Task: estimate the DFT-PBEsol result for the v_Ni (q = 0) defect (10-fold site) in Ni12Ti in I4/mmm (26-atom cell, Ti-rich).
Answer: formation energy 1.1 eV

Q: What does DFT-r2SCAN give for the v_Ta (q = 0) defect in TaTi4Ge3 in I4/mcm (32-atom cell, from the pure elements)?
A: The formation energy is 2.0 eV.

Task: estimate the DFT-PBEsol result for the Nb_Ga (q = 0) defect in NbGaBa2O6 in P4/mmm (40-atom cell, from the pure elements).
Answer: formation energy -2.7 eV

Q: What does MS2 give for the Pt_Se (q = 0) defect (site 1 of 2) in a sheet of ordered PtS0.5Se1.5 (24-atom cell, from the pure elements) (remark: doubtful: it includes the strain energy of another functional's geometry)?
A: The formation energy is 2.4 eV.

Q: What does DFT-r2SCAN give for a neutral O vacancy (site 4 of 4) in CdZn6O7 in Imm2 (28-atom cell, from the pure elements)?
A: The formation energy is 3.0 eV.

Q: What does DFT-PBEsol give for the v_La (q = 0) defect (3-fold site) in SnIr2La5 in Fmmm (32-atom cell, from the pure elements)?
A: The formation energy is 1.9 eV.

Q: What does N12 give for the Fe_Co (q = 0) defect in Ga2CoIr2FeHf2 in P-4m2 (32-atom cell, from the pure elements) (remark: doubtful: it includes the strain energy of another functional's geometry)?
A: The formation energy is 0.2 eV.

Task: estimate the DFT-r2SCAN result for the v_N (q = 0) defect in Ca2NH in Fd-3m (32-atom cell, from the pure elements).
Answer: formation energy 3.5 eV

Task: estimate the DFT-r2SCAN result for the v_Se (q = 0) defect (site 1 of 5) in ordered CdS0.375Se0.625 in P3m1 (48-atom cell, from the pure elements).
Answer: formation energy 3.1 eV

Q: What does DFT-PBEsol give for the Xe_i (q = 0) defect in GaAgMgBa in R3m (32-atom cell, from the pure elements)?
A: The formation energy is 2.6 eV.

Task: estimate the DFT-PBEsol result for the v_Pb (q = 0) defect in PbSe in P-3m1 (36-atom cell, Pb-rich) (remark: doubtful).
Answer: formation energy 1.4 eV

Q: What does DFT-HSE06 give for the Sc_Y (q = 0) defect (site 1 of 2) in In3Sc2Y2N7 in R3m (42-atom cell, from the pure elements) (remark: doubtful: it includes the strain energy of another functional's geometry)?
A: The formation energy is -0.4 eV.

Q: What does SevenNet-l3i5 (machine-learned potential) give for the v_Ge (q = 0) defect in GaGeSb in P-3m1 (24-atom cell, from the pure elements)?
A: The formation energy is 1.0 eV.

Task: estimate the DFT (LDA) result for the v_Te (q = 0) defect in ZnTe in R-3m (28-atom cell, Te-rich) (remark: doubtful: it includes the strain energy of another functional's geometry).
Answer: formation energy 2.2 eV

Task: estimate the PET-OMat-S (machine-learned potential) result for the v_S (q = 0) defect (site 4 of 4) in ordered W0.75Mo0.25SSe0.5Te0.5 in P3m1 (36-atom cell, from the pure elements) (remark: doubtful: it includes the strain energy of another functional's geometry).
Answer: formation energy 3.3 eV

Task: estimate the DFT-r2SCAN result for a neutral C vacancy (next to 2 Nb) in Y2Nb2C3 in P-1 (35-atom cell, from the pure elements).
Answer: formation energy 1.9 eV